{"formula": "PbAu2SiSe4", "sg": "I222, #23", "xc": "r2SCAN", "average volume per atom [Å3/atom]": 27.2}
{"formula": "Sc3CoRh2Pt6 intermetallic", "sg": "C2/m, #12", "case": "(001) in-plane biaxial strain of -2.4%", "xc": "HSE06", "total magnetic moment per atom [μ_B/atom]": 0.27}
{"formula": "BiTaSe4", "sg": "C2/m", "case": "on the lattice of BiTaS4", "xc": "HSE06+D3(BJ)", "N(E) within ~0.2 eV of EF [states/eV per atom]": 0.122}
{"formula": "SnC2O4", "sg": "C2/c, #15", "xc": "r2SCAN+rVV10", "average volume per atom [Å3/atom]": 13.2}
{"formula": "NaBeBi intermetallic", "sg": "P4/nmm, #129", "xc": "SevenNet-0 (machine-learned potential)", "average volume per atom [Å3/atom]": 24.3}
{"formula": "La2HfO2 (lanthanum hafnium oxide)", "sg": "I4/mmm, #139", "xc": "HISS+SOC", "calculated VBM–CBM gap [eV]": 0.00}
{"formula": "GaAl2P3 (gallium aluminum phosphide)", "sg": "P3m1, #156", "case": "uniaxial [0001] strain of +1.6%", "xc": "GFN1-xTB (tight binding)", "remark": "without LO-TO splitting", "ω_max(Γ) [cm-1]": 377}
{"formula": "C10H6N2O4", "sg": "P-1", "case": "at 4.5 GPa", "xc": "r2SCAN+D4", "calculated VBM–CBM gap [eV]": 1.91}
{"formula": "Mg4Pd2GaAl", "sg": "P-6", "xc": "MS-B86bl", "remark": "doubtful: it includes the strain energy of another functional's geometry", "formation enthalpy [eV/atom]": -0.53}
{"formula": "alpha-Bi2Te3", "experimental value": "electron mass 0.58 m_e (tetradymite, density-of-states)", "xc": "r2SCAN", "me* [mₑ]": 0.12}
{"formula": "NiSb2Se6", "sg": "C2/m", "xc": "rVV10", "N(E) within ~0.2 eV of EF [states/eV per atom]": 0.477}
{"formula": "MoCr4Ga intermetallic", "sg": "F-43m, #216", "xc": "HSE06", "remark": "without LO-TO splitting", "ω_max(Γ) [cm-1]": 393}
{"formula": "ScAg2GaS4 (scandium silver gallium sulfide)", "sg": "C2, #5", "case": "ordered variant in C2", "xc": "PET-MAD-S 1.6 (machine-learned potential)", "G_VRH [GPa]": 12.53, "aggregate Young's modulus Y (VRH) [GPa]": 35.04, "highest Gamma-point phonon wavenumber of the calculated cell [cm-1]": 377.6, "total energy with respect to the I-4-ordered phase [meV/atom]": -1.361, "νH": 0.399, "polycrystalline longitudinal elastic wave velocity vl [km s⁻¹]": 4.221}
{"formula": "Ti4RuZn intermetallic", "sg": "P4/mmm, #123", "xc": "MACE-MPA-0 (machine-learned potential)", "C44 [GPa]": 77.78, "νH": 0.303, "polycrystalline longitudinal elastic wave velocity vl [km s⁻¹]": 5.976, "vt (polycrystal) [km s⁻¹]": 3.176, "Debye temperature derived from elastic moduli [K]": 420.5}
{"formula": "C4H5BrN2O", "sg": "P-1, #2", "case": "(001) in-plane biaxial strain of -3%", "xc": "rVV10", "hole effective mass (harmonic mean over directions) [mₑ]": 2.952, "E_strain [meV/atom]": 1.813, "mean in-plane stress σ∥ (positive = tensile) [GPa]": -0.954}
{"formula": "Hf3Zr2N4 (hafnium zirconium nitride)", "sg": "C2/m, #12", "xc": "vdW-DF2", "calculated VBM–CBM gap [eV]": 0.00}